Simulation summary

We ran HISS on an O vacancy with added H near the interface of amorphous ZrO2 on amorphous Al2O3 (1.9 Å into the amorphous Al2O3 from interface 1) (remark: one site in one model; one charge is only metastable; the passivant doesn't stay bonded at the defect; includes a wider rearrangement of the stack; the same calculation in HSE06 missed its lab check) and found that its +3/+2 trap level above the valence band edge of amorphous ZrO2 is 6.14 eV.

When an O vacancy near the interface of amorphous ZrO2 on amorphous SiO2 (5.7 Å into the amorphous ZrO2 from interface 2, at a site bonded to 3 Zr) is calculated with HISS (remark: one site in one model; the same calculation in HSE06 missed its lab check), the +1/0 trap level above the valence band edge of amorphous ZrO2 is 4.09 eV.